With PBE, we obtain for the (0001) surface of dhcp Co [P63/mmc] (13.9 Å film) a net moment of 1.67 μB/atom.

With HSE06+D3(BJ)-ATM, we obtain for a (101̄0)-oriented surface of aluminum nitride (13.5 Å film) a calculated band gap of 3.94 eV. In the lab, bulk AlN (P63mc) shows a band gap of 6.28 eV.

Calculations on a (101̄0)-oriented surface of vanadium tantalum carbide VTaC₂ [R3̄m, rhombohedral] (5.3 Å film) with PBEsol yield a density of states within about 0.2 eV of the Fermi level of 0.498 states/eV per atom.

Calculations on the (100) surface of rutile SnO2 [P42/mnm] (12.1 Å film) with PBE yield an electron affinity of 6.62 eV. In experiments on SnO2 (P42/mnm), the electron affinity is 5 eV.

With PBEsol, we obtain for Fe substituting for In (next to 1 As and 3 P) in CuPt-ordered In2PAs [R3m] (1 in 14) a lattice constant a of 4.192 Å, a lattice constant c of 20.57 Å, a mean distance from the doped site to its 4 nearest neighbours of 2.332 Å and a change in volume per atom of -2.738 %.

With LDA, we obtain for gold replacing lead (Au_{Pb}) (next to 3 S and 3 Se) in Pb₃SSeTe [P3m1, trigonal] (1 in 12) a lattice constant a of 4.244 Å, a lattice constant c of 10.61 Å, a mean distance from the doped site to its 6 nearest neighbours of 2.854 Å and a change in volume per atom of -1.655 %.

Calculations on TaTi2SnSe8 [P2/m] with PBE+D3(BJ) yield a lattice constant a of 6.420 Å, a lattice constant b of 3.559 Å and a lattice constant c of 11.81 Å.

With PBE, we obtain for intermetallic Ru₅Rh [C2/m, monoclinic] (remark: doubtful: it includes the strain energy of another functional's geometry) an energy of formation of 0.10 eV/atom.

With PBE, we obtain for In substituting for Sn in SnSe2O6 [Pa-3] (1 in 4) a lattice constant a of 8.433 Å, a mean distance from the doped site to its 6 nearest neighbours of 2.174 Å and a change in volume per atom of 1.737 %.

Calculations on B20 PtAl [P213] with PBE yield a volume of 14.8 Å³/atom.

Calculations on A15 V3Ge [Pm-3n] with PBEsol (remark: doubtful) yield a density of states within about 0.4 eV of the Fermi level of 1.146 states/eV per atom.

Calculations on the (10-10) surface of AlIn2Ga3As6 [P31m] (12.3 Å film) with HSE06@PBE yield an ionization energy of 5.32 eV.

With r2SCAN+D3(BJ)-ATM, we obtain for a neutral native nitrogen interstitial (Nᵢ) in ordered Sc₀.₂₅Ga₀.₂₅Al₀.₅N [Pm, monoclinic] (32-atom cell) a net spin moment of the cell of 1 μB and a largest spin moment on one atom of 0.209 μB.

With rVV10, we obtain for a 2D sheet of B₂CTe [R3m, rhombohedral] (2 layers) a calculated band gap of 0.00 eV.

Calculations on a sheet of InGaSe2 [R3m] (1 layer) with HSE06@PBE yield a calculated band gap of 2.35 eV.

Calculations on YThNi₄B₄C₂ [Cmmm, orthorhombic] with AM05 (remark: doubtful: it includes the strain energy of another functional's geometry) yield an energy of formation of -0.52 eV/atom.

With PBEsol, we obtain for a (010)-oriented surface of ordered Ta₀.₂₅Nb₀.₇₅As₀.₂₅P₀.₇₅ [Cm, monoclinic] (6.7 Å film) a density of states within about 0.2 eV of the Fermi level of 0.623 states/eV per atom.

With LAK, we obtain for the strontium iridium oxide Sr₂Ir₃O₈ [R3̄m, rhombohedral] (remark: doubtful: the average over energy may be far from the value at the Fermi level itself, and can even change the other way) a density of states within about 0.4 eV of the Fermi level of 0.425 states/eV per atom.

With revPBE, we obtain for intermetallic LaIn₃ [Pm3̄m, cubic] a density of states within about 0.4 eV of the Fermi level of 0.508 states/eV per atom.

With MS2, we obtain for a 2D sheet of gallium telluride an electron affinity of 3.77 eV.

Calculations on the (100) surface of V2RhCoGe2 [Pmn21] (5.6 Å film) with PBE yield a work function of 4.34 eV.

With PET-MAD-S 1.6 (machine-learned potential), we obtain for a (001)-oriented surface of yttrium gallium oxide YGaO₃ [C2/m, monoclinic] (18.1 Å film) a surface energy of 1.69 J/m2.

Calculations on antimony replacing molybdenum (Sb_{Mo}) in NbMoS₂Se₂ [P3m1, trigonal] (1 in 4) with PBE+D3(BJ) (remark: doubtful: the cell isn't fully relaxed) yield a density of states within about 0.4 eV of the Fermi level of 0.523 states/eV per atom.

With PBEsol, we obtain for a (112̄0)-oriented surface of wurtzite zinc selenide [P6₃mc, hexagonal] (6.0 Å film) a mean distance to the nearest neighbour of 2.387 Å, a distance between the film's outermost nuclei of 4.263 Å and a shortest distance between two atoms of 2.364 Å.

With LDA, we obtain for a neutral selenium vacancy (V_{Se}) in potassium selenide [I4/mmm, tetragonal] (under +1.5% of biaxial strain in the (001) plane, 24-atom cell) a calculated widest gap near the Fermi level of 1.324 eV and a calculated gap between filled and empty levels of 0.484 eV.

Calculations on gallium replacing zinc (Ga_{Zn}) (site 1 of 2) in magnesium zinc sulfide MgZn₂S₃ [R3m, rhombohedral] (1 in 8) with PET-OMat-S+D3(BJ) (machine-learned potential) yield a substitution energy of 1.20 eV.

Calculations on a (100)-oriented surface of intermetallic CoCu [C2/m, monoclinic] (10.1 Å film) with vdW-DF-cx (remark: doubtful: it includes the strain energy of another functional's geometry) yield a surface energy of 2.44 J/m2.

With PBE+D3(BJ), we obtain for alpha-PbO [P4/nmm] an elastic constant C44 of 16.48 GPa.

With LDA, we obtain for ordered ThAs₀.₅P₀.₅ [P4/mmm, tetragonal] a density of states within about 0.4 eV of the Fermi level of 0.681 states/eV per atom.

Calculations on a neutral P interstitial in InBP2 [R3m] (28-atom cell) with LDA yield a density of states within about 0.4 eV of the Fermi level of 0.129 states/eV per atom.

With PET-MAD-S 1.6 (machine-learned potential), we obtain for a (001)-oriented surface of intermetallic AuCuAl₂ [P2₁/m, monoclinic] (18.9 Å film) a surface energy of 1.45 J/m2.

Calculations on a neutral arsenic antisite on the phosphorus site (As_{P}) (site 3 of 4) in ordered In₀.₈Ga₀.₂P₀.₈As₀.₂ [Cm, monoclinic] (30-atom cell, from the pure elements) with PBE yield a defect formation energy of -0.09 eV.